Simulation summary

MgGaAsO [#29]; DFT-r2SCAN; frequency of the lowest Γ-point optical mode (negative values denote imaginary frequencies) 76.10 1/cm; mean electronic dielectric constant ε_∞ 7.306; zero-frequency electronic refractive index (directional average) 2.703
MgRuZn [Imma]; DFT-PBEsol; frequency of the lowest Γ-point optical mode (negative values denote imaginary frequencies) 90.18 1/cm; EPC constant λ 0.404; electron mean free path at room temperature 8.286 nm
CoNiCuAl₂ [#156]; PET-OMat-S (machine-learned potential); frequency of the lowest Γ-point optical mode (negative values denote imaginary frequencies) 135.7 1/cm
In₅AlN₃P₃ [#156]; DFT-PBEsol; frequency of the lowest Γ-point optical mode (negative values denote imaginary frequencies) 32.97 1/cm
Ag₂HgSnS₂TeSe [#1]; MACE-MPA-0 (machine-learned potential); frequency of the lowest Γ-point optical mode (negative values denote imaginary frequencies) 23.01 1/cm
AgAlSiS₄ [#82], +1% biaxial strain in (001), no Poisson relaxation; N12; frequency of the lowest Γ-point optical mode (negative values denote imaginary frequencies) 69.44 1/cm; mean electronic dielectric constant ε_∞ 4.947; zero-frequency electronic refractive index (directional average) 2.224; extraordinary minus ordinary refractive index -0.011
Rb₂InSbTe₄ [#10]; DFT-PBEsol; frequency of the lowest Γ-point optical mode (negative values denote imaginary frequencies) 32.43 1/cm
HgF [I4/mmm]; DFT (LDA) (remark: doubtful: it relaxed to a cell whose proportions differ from the given one's by over 8%); frequency of the lowest Γ-point optical mode (negative values denote imaginary frequencies) 37.68 1/cm
Sc4Se3SCl4 [Fmm2], +1% biaxial strain in the (001) plane; SevenNet-l3i5+D3(BJ) (machine-learned potential); frequency of the lowest Γ-point optical mode (negative values denote imaginary frequencies) 71.10 1/cm
AgPbBr₃ [#6], (001) plane strained biaxially by +2.4%; DFT-PBEsol; frequency of the lowest Γ-point optical mode (negative values denote imaginary frequencies) 19.16 1/cm; mean electronic dielectric constant ε_∞ 4.622; zero-frequency electronic refractive index (directional average) 2.150
MgZnGa [#216]; DFT-HSE06; frequency of the lowest Γ-point optical mode (negative values denote imaginary frequencies) 148.7 1/cm
CoNi₂Zn₃ [#123]; DFT-r2SCAN; frequency of the lowest Γ-point optical mode (negative values denote imaginary frequencies) 135.0 1/cm